First-principles data

compound & system & theory & remark & Zr 3d binding-energy shift from gaseous ZrF4 (Fermi-level reference for the solid, vacuum-level reference for the gas) [eV] \\
\hline
monoclinic ZrO2(010) between TiN(001) electrodes with 5.5 more O per nm² & Zr atom (bonded to 7 O at 2.05 to 2.34 Å; 3.5 Å from the defect's centre; 3.2 Å into the monoclinic ZrO2(010) from the electrode's outer plane) at Y on Zr's site (2.9 Å into the monoclinic ZrO2(010) from the electrode's outer plane) in a stack & PBEsol ΔSCF on r2SCAN geometries & atoms' shifts narrowly missed their lab check; one small model of the interface; a final state screened by an electron from the metal, up to 1 eV under the poorly screened one; the oxide's binding energies are probably too high & -8.94 \\